Computed values

Compound & Space group & Case & Theory & Remark & Result \\
\hline
β-InSe & P63/mmc & +1% uniaxial strain along [11-20], other dimensions held & PET-OMAD-S+D3(BJ) (machine-learned potential) & - & strain energy E$_{s}$ 0.486 meV atom⁻¹; uniaxial stress σ (positive in tension) 0.597 GPa \\
Ga2Al5P4Sb3 & R3m & +4.5% biaxial strain in the (11-20) plane, other dimensions held & DFT-r2SCAN & - & strain energy E$_{s}$ 47.42 meV atom⁻¹; mean biaxial stress (tension positive) 6.346 GPa \\
MgZn2O3 & P3m1 & +1.5% biaxial strain in the (0001) plane & DFT-PBEsol & - & strain energy E$_{s}$ 3.457 meV atom⁻¹; mean biaxial stress (tension positive) 3.678 GPa \\
trigonal ZnSiN$_{2}$ (zinc silicon nitride) & P3m1 & +0.75% uniaxial strain along [11-20] & DFT-PBEsol & - & strain energy E$_{s}$ 0.391 meV atom⁻¹; uniaxial stress σ (positive in tension) 1.931 GPa \\
monoclinic BaAg$_{2}$TiF$_{8}$ & P2/m & -0.75% biaxial strain in the (100) plane & r2SCAN+rVV10 & - & strain energy E$_{s}$ 0.545 meV atom⁻¹; mean biaxial stress (tension positive) -0.767 GPa \\
anticotunnite lithium oxide & - & +1.6% uniaxial strain along [100] & DFT (LDA) & - & strain energy E$_{s}$ 1.039 meV atom⁻¹; uniaxial stress σ (positive in tension) 2.937 GPa \\
orthorhombic HfRhNiCu & Pmmm & +1.6% biaxial strain in the (001) plane & DFT-r2SCAN & doubtful & strain energy E$_{s}$ 6.551 meV atom⁻¹ \\
rock-salt magnesium selenide & Fm-3m & +4.5% biaxial strain in the (110) plane & DFT-PBEsol & - & strain energy E$_{s}$ 32.35 meV atom⁻¹; mean biaxial stress (tension positive) 5.379 GPa \\